DFT results

Fe3CoNi2 intermetallic (space group C2/m), (010) surface plane, 7.2 Å slab; DFT (PBE); magnetic moment per atom: 1.88 μB/atom
RuFe2Ni (space group P4/mmm); DFT (PBEsol); unit cell dimension a: 2.980 Å; c-axis lattice parameter: 5.195 Å; mass density: 9.769 g/cm³; average nearest-neighbor distance ⟨dNN⟩: 2.443 Å; shortest interatomic distance: 2.409 Å
Ti2InN (space group P63/mmc), Pb substituting for In, 1 in 8; WC; DOS within ~0.4 eV of EF: 0.536 states/eV per atom
tantalum titanium selenide TaTi2Se6 (space group C2/m); r2SCAN+rVV10; DOS within ~0.2 eV of EF: 0.409 states/eV per atom